DFT results

According to PBEsol, a neutral oxygen monovacancy (V_O) (next to 2 Sc) in Ba3Sc2ZrO9 (P-3m1) (30-atom cell, from the pure elements) has a formation energy of -0.20 eV.
According to HSE06, a germanium atom occupying a carbon lattice site (Ge_C) (site 2 of 2) in dimolybdenum carbide (P-31m) (1 in 9) has an electronic density of states near the Fermi level (within about 0.4 eV) of 0.498 states/eV per atom.
According to PBEsol, the (010) surface of Cu2SiTe3 (Fdd2) (18.7 Å film) has a mean nearest-neighbour distance of 2.522 angstrom, a separation of the film's two opposite outermost atomic planes of 17.08 angstrom and a shortest interatomic distance of 2.483 angstrom.
At the r2SCAN level, a neutral silver antisite on the magnesium site (Ag_Mg) (12-fold site) in BaMg6Ag4 (P-6m2) (33-atom cell, from the pure elements) shows a formation energy of 0.15 eV.